First-principles data

adsorbate-free β-Si3N4(0001), surface N atom (bonded to N and 2 Si; 0.1 Å below the adsorbate-free surface's top heavy atom) beside reacted O3 (split into O (on Si) and O2 (on N and Si)), adsorbate coverage of 0.67 per nm² | r2SCAN on r2SCAN+rVV10 geometries (remark: the surface is metastable, as it has a lower form; other products may be lower) | net Bader charge of the nitrogen atom in the ground state -0.93 e